According to GGA-PBEsol, Al6P3AsSb2 (P3m1) (+0.5% uniaxial strain along [0001]) has an energy difference ΔE with respect to the unstrained lattice of 0.217 meV/atom and an applied uniaxial stress (σ > 0 for tension) of 0.642 GPa. According to r²SCAN, cubic BP (under uniaxial strain of +2% in the [110] direction) has an energy difference ΔE with respect to the unstrained lattice of 5.589 meV/atom and an applied uniaxial stress (σ > 0 for tension) of 7.545 GPa. According to vdW-DF, orthorhombic Cu₂SiS₃ (Cmc2₁, no. 36) (-3% (001) biaxial strain) has an energy difference ΔE with respect to the unstrained lattice of 14.60 meV/atom and an average of the two in-plane principal stresses (tension taken as positive) of -4.189 GPa. At the r2SCAN+D3(BJ)-ATM level, monoclinic CdZnHgSe₃ (Cc, no. 9) (under uniaxial strain of -1% in the [010] direction) shows an energy difference ΔE with respect to the unstrained lattice of 0.435 meV/atom and an applied uniaxial stress (σ > 0 for tension) of -0.525 GPa.